Calculated properties

Task: estimate the DFT-PBEsol result for Cr3PtSeTe3 (P3m1).
Answer: density of states within about 0.2 eV of the Fermi level 0.600 states/eV per atom, spin polarisation near the Fermi level 42.08 % and largest spin moment on one atom 3.256 μB

Q: What does GW (G0W0@PBE) give for Li₂ClF (P4/mmm)?
A: The calculated band gap is 9.7 eV.

Task: estimate the DFT-PBEsol result for Ge₃HfO₈ (P2/m).
Answer: mean distance from the Hf site to its 6 nearest neighbours 2.045 Å

Task: estimate the PET-MAD-S 1.6 (machine-learned potential) result for Hf2N (P42/mnm).
Answer: volume 15 Å³ per atom